Relaxed structures from a DFT study of interstitial H in amorphous In-W-Zn oxide (In:W:Zn = 3:1:2)

They can include metastable forms and reference structures, such as a clean host or a free molecule. Learned potentials proposed many of the starting structures, and made any amorphous part.

A periodic cell (HIn30O95W10Zn20, charge +1), relaxed in r2SCAN:
156
Lattice="12.5461 0 0 0 12.5461 0 0 0 12.5461" pbc="T T T"
O 2.389 4.906 0.169
O 11.284 1.548 0.302
O 6.532 3.667 0.32
O 4.263 0.627 0.374
O 9.611 8.475 0.531
O 7.517 10.857 0.466
O 1.531 1.624 0.707
O 11.441 10.692 0.745
W 5.322 2.011 0.808
In 1.775 8.73 0.81
O 11.971 4.519 0.992
O 4.741 6.174 1.035
O 4.925 10.418 1.144
O 1.593 10.998 1.053
O 0.999 6.727 1.21
O 7.228 8.251 1.159
O 9.469 12.499 1.421
O 4.227 3.257 1.518
In 4.998 8.241 1.526
O 9.329 2.698 1.649
Zn 6.226 5.087 1.626
Zn 3.355 5.009 1.976
W 10.398 1.264 2.126
In 8.932 7.406 2.187
O 0.029 8.943 2.234
In 6.25 11.757 2.153
O 12.229 0.231 2.261
Zn 9.762 4.479 2.252
O 6.028 1.39 2.399
W 1.033 2.014 2.409
O 7.921 5.586 2.372
In 3.121 10.94 2.442
O 3.087 8.794 2.523
W 12.333 10.811 2.452
O 1.745 3.637 2.633
O 10.565 6.248 2.777
Zn 12.36 7.105 2.862
O 11.926 2.582 3.076
O 4.507 11.977 3.375
O 2.03 1.041 3.482
O 5.63 7.758 3.472
O 11.098 10.822 3.694
O 1.249 10.916 3.668
O 3.223 5.796 3.768
O 8.886 8.661 3.826
O 10.079 0.935 3.881
O 5.817 4.202 3.925
O 7.084 11.078 3.929
O 9.354 4.069 4.168
Zn 6.547 9.244 4.214
Zn 5.739 2.214 4.314
Zn 1.604 4.841 4.313
In 3.664 7.857 4.439
In 7.559 5.133 4.508
O 0.1 6.058 4.496
In 10.629 5.651 4.945
O 7.423 1.545 4.953
Zn 4.603 5.201 5.071
Zn 12.165 2.69 5.187
O 1.851 8.369 5.321
O 4.722 9.588 5.322
In 4.707 11.692 5.383
O 4.37 1.282 5.47
O 1.526 3.204 5.486
In 7.93 12.178 5.527
O 8.741 6.531 5.594
O 10.914 7.89 5.573
W 9.263 8.682 5.601
In 11.074 12.061 5.551
O 0.048 0.906 5.687
In 2.152 1.091 5.68
In 9.051 2.594 5.722
In 1.341 10.23 5.847
O 9.391 10.486 5.834
O 7.405 8.704 6.004
O 10.958 3.828 6.167
Zn 0.765 7.087 6.186
O 4.587 6.842 6.261
O 2.785 11.668 6.293
O 1.941 5.519 6.362
O 9.569 0.633 6.542
O 4.089 3.901 6.468
O 7.713 4.207 6.49
O 12.064 10.6 6.617
O 6.279 11.672 6.786
In 5.576 8.763 7.039
W 2.434 4.007 7.18
Zn 4.674 1.721 7.353
Zn 8.048 6.627 7.522
O 2.624 2.089 7.614
O 6.489 2.154 7.722
O 9.438 8.147 7.676
O 9.127 2.762 8.104
O 0.499 7.077 8.114
O 0.629 3.708 8.198
W 7.272 3.646 8.306
In 10.962 3.776 8.263
In 4.498 6.189 8.336
O 6.342 7.33 8.332
Zn 11.169 7.436 8.308
O 5.761 4.571 8.379
O 1.527 9.813 8.406
O 4.713 10.142 8.411
O 1.108 12.422 8.364
In 2.929 11.379 8.58
O 4.597 0.238 8.715
O 2.896 4.829 8.791
O 7.271 10.003 8.778
In 12.252 10.924 8.775
W 6.234 11.503 8.766
O 10.242 11.457 8.769
O 7.563 0.116 8.879
In 9.583 0.849 8.86
O 8.375 5.324 8.904
In 0.872 1.743 9.03
O 11.151 5.599 9.196
H 3.953 8.632 9.232
In 9.296 9.655 9.173
Zn 0.733 5.378 9.35
O 3.488 7.782 9.382
O 11.363 2.074 9.541
In 1.367 8.245 9.716
O 11.299 8.949 9.677
O 7.318 3.207 10.161
Zn 6.634 7.301 10.236
In 9.581 5.833 10.591
O 5.25 5.91 10.599
O 5.876 11.601 10.637
Zn 4.178 0.701 10.675
O 2.102 1.375 10.675
O 8.48 7.638 10.838
O 3.18 11.367 10.804
O 12.29 11.825 10.808
O 1.532 6.447 10.859
O 9.116 0.756 11.045
Zn 5.737 4.083 10.983
O 0.488 4.027 11.19
O 6.392 9.006 11.326
O 9.293 10.235 11.272
O 4.488 2.624 11.359
Zn 11.393 2.894 11.474
Zn 7.512 12.248 11.503
O 9.789 4.054 11.618
O 0.775 9.078 11.582
In 3.574 6.455 11.667
Zn 4.586 10.293 11.716
O 11.5 6.598 11.809
In 1.507 12.131 11.82
In 2.448 3.024 11.872
In 11.276 8.962 11.862
In 8.328 2.662 12.027
In 10.631 12.196 11.985
O 3.641 8.45 12.306
W 7.938 9.224 12.281
O 6.849 1.226 12.457
W 0.319 5.556 12.465

A periodic cell (HIn30O95W10Zn20, charge +1), relaxed in HSE06:
156
Lattice="12.5461 0 0 0 12.5461 0 0 0 12.5461" pbc="T T T"
O 2.401 4.906 0.18
O 11.313 1.57 0.3
O 6.546 3.658 0.298
O 4.27 0.639 0.388
O 9.613 8.485 0.528
O 7.525 10.823 0.469
O 1.556 1.634 0.722
O 11.433 10.705 0.742
W 5.337 2.003 0.804
In 1.76 8.734 0.813
O 12.012 4.527 0.973
O 4.751 6.191 1.034
O 1.59 11.006 1.041
O 4.926 10.418 1.141
O 0.993 6.744 1.204
O 7.228 8.247 1.169
O 9.5 12.523 1.423
O 4.277 3.254 1.53
Zn 6.274 5.13 1.534
In 4.981 8.254 1.531
O 9.35 2.7 1.632
Zn 3.385 5.002 1.992
W 10.417 1.285 2.126
O 12.239 0.24 2.243
In 8.941 7.421 2.181
O 0.019 8.967 2.244
In 6.253 11.729 2.168
Zn 9.723 4.486 2.257
O 6.044 1.353 2.371
W 1.05 2.016 2.411
O 7.918 5.607 2.381
W 12.33 10.824 2.436
In 3.123 10.943 2.418
O 3.072 8.81 2.519
O 1.762 3.624 2.643
O 10.552 6.25 2.777
Zn 12.346 7.103 2.853
O 11.947 2.582 3.059
O 4.515 11.923 3.389
O 2.028 1.048 3.489
O 5.592 7.791 3.467
O 1.253 10.928 3.637
O 11.121 10.856 3.688
O 3.219 5.809 3.778
O 8.895 8.637 3.84
O 10.092 0.984 3.864
O 7.113 11.063 3.918
O 5.825 4.198 4.002
O 9.352 4.069 4.17
Zn 6.536 9.245 4.241
Zn 5.746 2.211 4.328
Zn 1.595 4.857 4.319
In 3.66 7.871 4.444
In 7.567 5.12 4.512
O 0.082 6.069 4.506
O 7.427 1.525 4.949
In 10.623 5.643 4.94
Zn 4.588 5.212 5.09
Zn 12.163 2.672 5.189
O 1.866 8.39 5.346
O 4.726 9.588 5.346
In 4.684 11.685 5.399
O 4.357 1.266 5.471
O 1.515 3.206 5.489
In 7.92 12.162 5.519
O 8.741 6.514 5.599
O 10.895 7.882 5.6
W 9.255 8.66 5.606
In 11.076 12.049 5.579
O 0.053 0.887 5.678
In 2.149 1.102 5.682
In 9.051 2.572 5.701
In 1.333 10.262 5.763
O 9.393 10.453 5.836
O 7.402 8.676 6.013
O 10.946 3.812 6.16
Zn 0.773 7.108 6.207
O 4.572 6.855 6.28
O 2.764 11.668 6.289
O 1.917 5.513 6.375
O 9.559 0.614 6.51
O 4.058 3.894 6.474
O 7.741 4.167 6.48
O 12.1 10.607 6.618
O 6.271 11.69 6.776
In 5.573 8.757 7.05
W 2.415 4.007 7.178
Zn 4.661 1.719 7.35
Zn 8.037 6.656 7.542
O 2.606 2.094 7.612
O 6.467 2.176 7.745
O 9.427 8.161 7.691
O 9.128 2.744 8.104
O 0.493 7.088 8.146
O 0.624 3.703 8.195
In 10.954 3.771 8.248
W 7.281 3.655 8.282
O 5.799 4.61 8.337
In 4.488 6.188 8.34
O 6.325 7.338 8.351
Zn 11.16 7.444 8.351
O 4.721 10.153 8.4
O 1.124 12.429 8.395
O 1.528 9.826 8.493
In 2.931 11.371 8.579
O 4.594 0.23 8.713
O 7.273 10.022 8.746
O 10.283 11.496 8.737
O 2.893 4.822 8.772
In 12.278 10.93 8.783
W 6.236 11.512 8.758
O 7.569 0.108 8.861
In 9.582 0.859 8.872
O 8.393 5.311 8.873
In 0.873 1.749 9.033
In 9.306 9.728 9.112
O 11.133 5.582 9.195
H 3.951 8.635 9.209
Zn 0.72 5.376 9.355
O 3.494 7.788 9.369
O 11.369 2.081 9.527
In 1.386 8.233 9.74
O 11.261 8.977 9.681
O 7.327 3.228 10.139
Zn 6.604 7.263 10.256
In 9.559 5.795 10.585
O 5.205 5.879 10.595
O 5.897 11.589 10.614
Zn 4.167 0.716 10.664
O 2.081 1.392 10.688
O 3.192 11.389 10.809
O 12.299 11.813 10.825
O 1.554 6.441 10.867
O 9.133 0.73 11.048
Zn 5.73 4.055 10.961
O 8.406 7.501 10.969
O 0.507 4.043 11.182
O 9.234 10.168 11.22
O 6.386 8.991 11.328
O 4.47 2.621 11.372
Zn 11.407 2.921 11.471
Zn 7.526 12.22 11.527
O 9.779 4.034 11.608
O 0.745 9.043 11.595
In 3.574 6.45 11.693
Zn 4.592 10.297 11.713
O 11.518 6.58 11.796
In 11.252 8.977 11.846
In 1.518 12.134 11.807
In 2.442 3.031 11.883
In 8.321 2.651 11.993
In 10.676 12.248 12.008
O 3.622 8.442 12.318
W 7.924 9.19 12.273
O 6.842 1.236 12.416
W 0.335 5.572 12.456

A periodic cell (HIn30O95W10Zn20, charge -1), relaxed in r2SCAN:
156
Lattice="12.5461 0 0 0 12.5461 0 0 0 12.5461" pbc="T T T"
O 6.894 1.149 0.013
O 2.544 4.995 0.109
O 11.314 1.499 0.304
O 6.572 3.579 0.284
O 4.296 0.651 0.446
Zn 6.591 5.538 0.548
O 8.537 5.796 0.484
O 9.611 8.587 0.591
O 7.515 10.908 0.571
O 1.566 1.673 0.691
O 12.105 4.375 0.843
O 11.455 10.704 0.796
W 5.375 2.03 0.883
In 1.794 8.75 0.879
O 4.868 6.255 1.129
O 1.6 11.036 1.097
Zn 10.076 4.603 1.187
O 7.212 8.323 1.23
O 4.912 10.474 1.198
O 1.009 6.704 1.263
O 9.474 0.01 1.5
O 4.272 3.264 1.565
In 5.001 8.317 1.626
O 9.441 2.779 1.685
Zn 3.604 5.04 2.028
W 10.438 1.329 2.141
In 8.871 7.236 2.099
O 0.02 8.949 2.25
In 6.287 11.772 2.217
O 12.265 0.241 2.297
W 1.113 2.082 2.398
O 6.045 1.398 2.483
W 12.347 10.856 2.498
In 3.14 11.001 2.478
O 1.828 3.688 2.614
O 10.546 6.055 2.568
O 3.068 8.848 2.602
Zn 12.245 7.118 2.826
O 12.008 2.622 3.065
H 7.589 6.259 3.147
O 2.092 1.065 3.458
O 4.558 11.94 3.478
O 5.545 7.789 3.561
O 1.262 10.906 3.715
O 11.114 10.868 3.748
O 3.221 5.805 3.807
O 9.203 8.505 3.809
O 10.132 1.091 3.93
O 7.175 10.942 3.897
O 8.977 3.97 4.254
O 5.824 4.104 4.298
Zn 1.566 4.896 4.293
Zn 6.561 9.18 4.317
Zn 5.781 2.172 4.442
O 12.523 6.025 4.428
In 3.627 7.868 4.522
In 10.577 5.265 4.608
In 7.455 5.292 4.722
O 7.41 1.321 5.003
Zn 12.185 2.536 5.177
Zn 4.529 5.171 5.155
O 1.504 3.193 5.434
O 1.801 8.31 5.402
O 4.721 9.572 5.443
O 4.344 1.272 5.548
In 4.696 11.678 5.489
In 9.087 2.376 5.574
O 9.121 6.475 5.602
W 9.433 8.498 5.592
In 7.976 11.966 5.556
O 0.091 0.771 5.674
In 2.173 1.081 5.672
O 11.177 8.107 5.74
In 11.099 11.916 5.689
In 1.378 10.191 5.915
O 9.395 10.356 5.882
O 7.465 8.483 5.978
O 10.926 3.661 6.063
Zn 0.495 7.133 6.192
O 4.541 6.838 6.316
O 1.762 5.534 6.353
O 2.769 11.662 6.359
O 9.604 0.535 6.581
O 3.994 3.97 6.636
O 12.132 10.531 6.76
O 6.312 11.624 6.786
O 7.323 4.936 6.873
In 5.655 8.773 7.125
W 2.267 4.032 7.188
Zn 4.592 1.823 7.42
O 6.406 2.447 7.499
O 2.511 2.09 7.611
Zn 8.058 6.653 7.712
O 9.451 8.072 7.772
O 8.979 2.865 7.889
O 0.47 3.664 8.117
In 10.831 3.821 8.203
O 0.463 7.054 8.202
In 4.425 6.124 8.293
W 7.2 3.779 8.378
O 6.264 7.312 8.435
O 4.746 10.253 8.393
Zn 11.143 7.392 8.518
O 1.602 9.769 8.516
O 1.082 12.367 8.461
O 4.596 0.314 8.733
In 2.935 11.393 8.654
O 7.508 0.233 8.797
In 9.536 0.851 8.821
O 2.685 4.781 8.825
O 7.28 10.062 8.807
O 10.243 11.439 8.823
W 6.218 11.547 8.787
O 5.538 4.483 8.915
In 12.261 10.839 8.91
In 0.802 1.721 9.015
O 8.247 5.363 9.237
O 11.009 5.544 9.336
In 9.28 9.619 9.268
Zn 0.597 5.314 9.362
O 11.257 2.078 9.451
O 3.57 7.344 9.746
In 1.6 8.142 9.739
O 11.272 8.976 9.805
O 7.377 3.024 10.1
Zn 6.67 7.404 10.291
O 2.066 1.396 10.659
O 5.896 11.66 10.652
Zn 4.214 0.692 10.753
O 8.556 7.922 10.786
Zn 5.723 3.983 10.871
In 9.439 5.861 10.929
O 1.277 6.385 10.897
O 3.213 11.409 10.872
O 12.301 11.81 10.888
O 9.121 0.761 11.021
O 0.557 3.972 11.119
O 5.804 5.927 11.222
O 9.226 10.432 11.342
O 4.49 2.594 11.385
O 6.382 9.089 11.417
Zn 11.513 2.832 11.455
Zn 7.551 12.211 11.536
O 0.841 9.007 11.609
O 9.893 3.91 11.685
In 3.809 6.5 11.69
In 2.461 3.089 11.805
Zn 4.603 10.271 11.755
In 1.52 12.197 11.866
In 8.332 2.583 11.998
O 11.43 6.592 12.004
In 11.34 8.942 11.955
In 10.596 12.167 12.009
W 0.411 5.631 12.434
O 3.655 8.48 12.4
W 7.963 9.296 12.351

A periodic cell (HIn30O95W10Zn20, charge -1), relaxed in HSE06:
156
Lattice="12.5461 0 0 0 12.5461 0 0 0 12.5461" pbc="T T T"
O 2.538 5.004 0.093
O 11.325 1.493 0.3
O 6.58 3.566 0.271
O 4.31 0.662 0.43
Zn 6.593 5.521 0.548
O 8.541 5.804 0.497
O 9.607 8.597 0.583
O 7.511 10.891 0.59
O 1.585 1.676 0.704
O 12.089 4.394 0.841
O 11.446 10.701 0.8
W 5.388 2.023 0.866
In 1.787 8.736 0.892
O 4.872 6.258 1.136
O 1.599 11.036 1.085
Zn 10.059 4.609 1.196
O 0.988 6.701 1.243
O 7.215 8.319 1.226
O 4.909 10.465 1.203
O 9.491 0.022 1.5
O 4.305 3.255 1.564
In 4.995 8.313 1.63
O 9.464 2.771 1.685
Zn 3.62 5.033 2.037
W 10.453 1.333 2.135
In 8.874 7.248 2.098
In 6.274 11.75 2.233
O 12.275 0.237 2.28
O 0.027 8.963 2.257
O 6.053 1.366 2.449
W 1.13 2.081 2.4
W 12.347 10.862 2.477
In 3.141 10.983 2.459
O 1.84 3.678 2.614
O 10.531 6.071 2.589
O 3.063 8.844 2.6
Zn 12.236 7.117 2.821
O 12.028 2.608 3.047
H 7.579 6.283 3.166
O 2.089 1.076 3.469
O 4.543 11.905 3.482
O 5.53 7.814 3.558
O 1.273 10.912 3.685
O 11.149 10.881 3.744
O 3.225 5.808 3.817
O 9.183 8.507 3.823
O 10.145 1.114 3.913
O 7.165 10.951 3.909
O 9.002 3.98 4.267
O 5.848 4.113 4.324
Zn 1.566 4.899 4.303
Zn 6.567 9.179 4.337
Zn 5.793 2.174 4.443
O 12.52 6.034 4.436
In 3.636 7.869 4.53
In 10.586 5.278 4.624
In 7.482 5.286 4.718
O 7.425 1.328 5.006
Zn 12.185 2.51 5.174
Zn 4.533 5.173 5.162
O 1.494 3.186 5.44
O 1.827 8.336 5.42
O 4.343 1.256 5.543
O 4.731 9.568 5.458
In 4.686 11.667 5.49
In 9.101 2.372 5.559
O 9.134 6.486 5.6
W 9.428 8.505 5.594
In 7.968 11.972 5.558
O 0.099 0.744 5.668
In 2.176 1.084 5.676
O 11.161 8.131 5.735
In 11.1 11.898 5.717
In 1.366 10.233 5.805
O 9.39 10.362 5.868
O 7.469 8.483 5.996
O 10.931 3.649 6.06
Zn 0.523 7.157 6.204
O 4.533 6.838 6.335
O 2.76 11.655 6.349
O 1.751 5.52 6.366
O 9.608 0.534 6.567
O 3.972 3.947 6.612
O 12.176 10.534 6.756
O 6.303 11.648 6.782
O 7.356 4.942 6.874
In 5.657 8.777 7.131
W 2.268 4.024 7.183
Zn 4.597 1.808 7.411
O 6.402 2.477 7.508
O 2.501 2.088 7.608
Zn 8.05 6.676 7.724
O 9.449 8.094 7.773
O 8.978 2.87 7.89
O 0.478 3.657 8.127
In 10.838 3.801 8.191
O 0.453 7.071 8.208
In 4.419 6.14 8.306
W 7.206 3.797 8.366
O 6.247 7.33 8.446
O 4.754 10.264 8.38
Zn 11.133 7.398 8.537
O 1.095 12.365 8.488
O 1.593 9.778 8.626
O 4.594 0.307 8.734
In 2.935 11.375 8.652
O 7.511 0.226 8.787
In 9.54 0.843 8.814
O 2.698 4.772 8.8
O 7.285 10.082 8.79
O 10.262 11.44 8.8
W 6.221 11.554 8.782
O 5.555 4.51 8.893
In 12.275 10.836 8.914
In 0.809 1.718 9.015
Zn 0.575 5.316 9.337
O 8.23 5.384 9.251
O 10.989 5.526 9.31
In 9.278 9.64 9.268
O 11.263 2.066 9.426
O 3.547 7.309 9.774
In 1.593 8.123 9.768
O 11.244 8.985 9.825
O 7.377 3.043 10.081
Zn 6.684 7.379 10.3
O 5.911 11.649 10.63
Zn 4.202 0.704 10.743
O 2.04 1.405 10.675
O 8.554 7.918 10.805
Zn 5.719 3.977 10.851
In 9.437 5.853 10.929
O 1.233 6.362 10.88
O 3.217 11.422 10.875
O 12.297 11.783 10.904
O 9.139 0.76 11.011
O 0.551 3.967 11.145
O 5.79 5.917 11.23
O 9.18 10.45 11.333
O 4.469 2.61 11.386
O 6.39 9.086 11.425
Zn 11.499 2.835 11.456
Zn 7.568 12.193 11.541
O 0.82 8.962 11.64
O 9.872 3.906 11.676
In 3.819 6.498 11.714
In 2.449 3.091 11.816
Zn 4.595 10.274 11.762
In 1.518 12.186 11.849
In 8.323 2.577 11.957
O 11.415 6.574 11.995
In 11.331 8.933 11.956
In 10.603 12.175 12.013
W 0.395 5.627 12.423
O 3.646 8.47 12.416
W 7.955 9.293 12.354
O 6.887 1.16 12.511

A periodic cell (HIn30O95W10Zn20, charge -1), relaxed in r2SCAN:
156
Lattice="12.5461 0 0 0 12.5461 0 0 0 12.5461" pbc="T T T"
O 2.474 4.973 0.102
O 11.262 1.42 0.237
O 6.577 3.65 0.318
O 4.279 0.64 0.407
O 9.602 8.537 0.491
O 7.478 10.877 0.473
O 1.483 1.9 0.748
O 11.994 4.412 0.727
O 11.438 10.666 0.743
W 5.334 2.036 0.834
In 1.758 8.707 0.856
O 4.793 6.199 1.047
O 1.579 11.003 1.012
O 7.252 8.222 1.119
O 4.911 10.436 1.128
O 1.046 6.652 1.342
O 9.42 12.519 1.374
O 4.258 3.289 1.547
Zn 6.354 5.198 1.464
In 5.008 8.26 1.531
O 9.36 2.742 1.559
Zn 3.416 5.067 1.976
W 10.401 1.267 2.067
In 8.99 7.371 2.119
In 6.234 11.79 2.132
O 12.184 0.189 2.244
O 0.04 8.923 2.224
O 6.028 1.415 2.429
W 1.023 2.26 2.424
Zn 9.765 4.445 2.368
W 12.331 10.846 2.437
In 3.126 10.974 2.377
O 7.936 5.577 2.456
O 3.095 8.825 2.549
O 1.745 3.858 2.697
O 11.834 2.648 2.789
O 10.597 6.213 2.825
Zn 12.358 7.132 2.973
O 4.494 11.983 3.37
O 1.923 1.162 3.496
O 5.646 7.801 3.472
O 1.271 10.935 3.633
O 11.118 10.796 3.699
O 10.122 0.891 3.817
O 3.269 5.834 3.82
O 8.873 8.603 3.802
O 7.11 11.108 3.882
O 5.813 4.187 4.068
Zn 6.556 9.289 4.203
O 9.409 4.064 4.283
Zn 5.751 2.229 4.383
Zn 1.655 4.922 4.429
In 3.689 7.882 4.45
In 7.557 5.135 4.55
O 0.104 6.069 4.622
O 7.468 1.596 4.971
In 10.629 5.672 5.083
Zn 4.602 5.2 5.166
O 1.835 8.345 5.308
O 4.711 9.603 5.33
O 4.324 1.293 5.446
In 4.656 11.701 5.385
In 7.939 12.201 5.494
In 11.12 12.193 5.463
In 2.114 1.18 5.622
O 1.542 3.317 5.563
O 8.712 6.537 5.633
O 10.901 7.916 5.555
W 9.246 8.698 5.583
In 9.064 2.641 5.845
In 1.345 10.223 5.782
O 9.392 10.495 5.771
O 0.013 1.103 5.912
O 7.388 8.753 5.982
Zn 12.282 2.958 6.255
O 4.592 6.873 6.3
Zn 0.793 7.095 6.277
O 2.714 11.725 6.262
O 9.592 0.643 6.5
O 4.099 3.86 6.543
O 12.083 10.711 6.513
O 10.781 4.053 6.583
O 7.66 4.237 6.555
O 2.068 5.596 6.559
O 6.268 11.755 6.724
In 5.593 8.768 7.06
W 2.481 4.035 7.337
Zn 4.532 1.683 7.356
O 2.558 2.059 7.639
Zn 8.082 6.553 7.583
O 6.312 2.176 7.701
O 9.418 8.138 7.654
O 8.915 2.627 8.116
O 0.63 3.696 8.147
O 0.423 7.021 8.162
W 7.145 3.604 8.315
O 6.387 7.327 8.334
O 1.49 9.73 8.279
O 4.708 10.232 8.263
O 5.741 4.67 8.419
In 4.462 6.273 8.387
Zn 11.097 7.412 8.418
In 2.901 11.306 8.529
O 1.088 12.321 8.55
O 4.524 0.235 8.724
In 12.177 10.829 8.685
O 10.159 11.334 8.65
W 6.181 11.552 8.724
O 7.541 0.131 8.785
In 9.6 0.748 8.8
In 10.437 3.887 8.778
O 7.189 10.03 8.756
In 0.818 1.706 9.036
O 2.987 4.676 8.976
O 8.493 5.227 8.955
In 9.198 9.581 9.221
O 11.313 1.979 9.302
Zn 0.535 5.306 9.375
O 11.065 5.736 9.496
O 3.468 7.572 9.618
In 1.478 8.203 9.665
O 11.265 8.958 9.689
O 7.208 3.164 10.153
Zn 6.57 7.438 10.241
O 5.844 11.657 10.602
Zn 4.114 0.644 10.729
O 2.028 1.275 10.737
O 5.411 5.934 10.721
O 8.462 7.968 10.668
O 3.187 11.265 10.757
O 12.125 11.627 10.765
In 9.423 5.885 10.876
O 1.355 6.412 10.882
O 9.055 0.722 10.97
Zn 5.713 4.091 11.034
O 9.891 3.745 11.078
O 0.558 3.999 11.073
O 9.257 10.36 11.299
O 4.466 2.617 11.37
O 6.299 9.061 11.387
O 0.876 9.128 11.538
Zn 7.463 12.251 11.482
In 3.607 6.508 11.552
In 1.404 11.85 11.628
Zn 11.551 2.963 11.724
Zn 4.576 10.205 11.676
In 2.431 3.068 11.755
In 11.338 9.016 11.836
In 8.361 2.619 11.931
O 11.561 6.764 12.035
In 10.517 12.134 11.96
W 7.929 9.263 12.264
O 3.609 8.434 12.377
O 6.862 1.227 12.489
W 0.406 5.664 12.459
H 8.627 5.853 12.451

A periodic cell (HIn30O95W10Zn20, charge -1), relaxed in HSE06:
156
Lattice="12.5461 0 0 0 12.5461 0 0 0 12.5461" pbc="T T T"
O 2.491 4.979 0.098
O 11.29 1.405 0.228
O 6.596 3.64 0.301
O 4.294 0.654 0.395
O 9.591 8.527 0.484
O 7.469 10.856 0.503
O 12.029 4.424 0.742
O 11.433 10.65 0.731
O 1.518 1.905 0.764
W 5.353 2.03 0.819
In 1.754 8.704 0.859
O 1.581 11.002 1.003
O 4.807 6.207 1.051
O 7.254 8.216 1.12
O 4.899 10.43 1.143
O 1.054 6.654 1.331
Zn 6.385 5.209 1.413
O 9.436 12.527 1.353
O 9.4 2.734 1.544
O 4.302 3.284 1.547
In 4.996 8.26 1.54
W 10.422 1.256 2.045
Zn 3.443 5.067 1.984
In 8.989 7.389 2.134
O 12.188 0.164 2.215
O 0.038 8.925 2.214
In 6.215 11.768 2.154
O 6.04 1.383 2.396
W 1.051 2.265 2.428
Zn 9.736 4.446 2.371
W 12.327 10.84 2.418
In 3.117 10.958 2.378
O 7.941 5.591 2.453
O 3.081 8.824 2.551
O 1.766 3.852 2.711
O 11.867 2.623 2.77
O 10.58 6.221 2.83
Zn 12.345 7.124 2.959
O 4.478 11.954 3.381
O 1.918 1.165 3.506
O 5.617 7.825 3.472
O 1.262 10.925 3.611
O 11.134 10.795 3.684
O 10.153 0.887 3.784
O 3.264 5.849 3.832
O 8.858 8.591 3.822
O 7.106 11.106 3.889
O 5.827 4.196 4.107
Zn 6.556 9.284 4.228
O 9.408 4.064 4.288
Zn 5.758 2.232 4.393
Zn 1.647 4.936 4.442
In 7.571 5.13 4.546
In 3.681 7.895 4.457
O 0.089 6.082 4.632
O 7.473 1.585 4.968
In 10.623 5.67 5.084
Zn 4.593 5.216 5.173
O 4.711 9.605 5.34
O 4.319 1.282 5.447
O 1.855 8.374 5.351
In 4.642 11.695 5.394
In 7.925 12.193 5.495
In 11.125 12.201 5.454
In 2.115 1.186 5.627
O 1.542 3.32 5.571
O 8.71 6.525 5.637
O 10.877 7.915 5.57
W 9.234 8.689 5.597
In 1.329 10.252 5.74
In 9.055 2.633 5.839
O 9.383 10.473 5.766
O 0.02 1.098 5.887
O 7.383 8.731 6.003
Zn 12.29 2.947 6.267
O 4.576 6.889 6.319
Zn 0.801 7.11 6.292
O 2.703 11.722 6.255
O 9.585 0.63 6.469
O 4.083 3.861 6.534
O 7.668 4.215 6.543
O 12.095 10.736 6.513
O 10.78 4.041 6.569
O 2.05 5.589 6.577
O 6.257 11.759 6.72
In 5.579 8.772 7.061
W 2.482 4.033 7.332
Zn 4.524 1.667 7.356
O 2.552 2.066 7.635
Zn 8.067 6.589 7.593
O 6.288 2.204 7.725
O 9.411 8.153 7.667
O 8.903 2.62 8.104
O 0.647 3.696 8.16
O 0.416 7.04 8.183
W 7.147 3.619 8.296
O 6.366 7.35 8.345
O 1.475 9.744 8.349
O 4.711 10.241 8.258
O 5.768 4.703 8.391
In 4.459 6.278 8.392
Zn 11.093 7.427 8.455
In 2.897 11.298 8.538
O 1.101 12.33 8.551
O 4.52 0.224 8.727
In 12.186 10.846 8.696
O 10.173 11.337 8.667
W 6.181 11.554 8.725
O 7.533 0.128 8.761
In 9.593 0.742 8.781
In 10.435 3.868 8.753
O 7.192 10.05 8.757
O 8.494 5.226 8.928
In 0.819 1.705 9.037
O 3.01 4.669 8.952
O 11.312 1.965 9.192
In 9.193 9.596 9.237
Zn 0.521 5.308 9.374
O 11.046 5.714 9.484
O 3.462 7.554 9.631
In 1.486 8.194 9.685
O 11.229 8.971 9.726
O 7.219 3.192 10.131
Zn 6.555 7.449 10.251
O 5.861 11.656 10.586
Zn 4.114 0.657 10.72
O 2.013 1.295 10.742
O 5.405 5.931 10.73
O 8.447 7.977 10.681
In 9.396 5.854 10.836
O 3.184 11.283 10.768
O 12.154 11.642 10.774
O 1.36 6.394 10.881
O 9.073 0.713 10.955
Zn 5.716 4.084 11.023
O 9.896 3.723 11.062
O 0.565 4.002 11.094
O 9.207 10.382 11.307
O 4.454 2.628 11.375
O 6.297 9.067 11.407
Zn 7.484 12.226 11.498
In 3.616 6.511 11.563
O 0.861 9.079 11.554
In 1.417 11.884 11.639
Zn 4.565 10.213 11.693
Zn 11.546 3.004 11.792
In 2.43 3.076 11.763
In 8.36 2.603 11.885
In 11.338 8.984 11.855
In 10.534 12.129 11.944
O 11.581 6.744 12.04
W 7.919 9.259 12.274
O 6.86 1.239 12.444
H 8.601 5.829 12.399
O 3.603 8.424 12.392
W 0.426 5.666 12.456
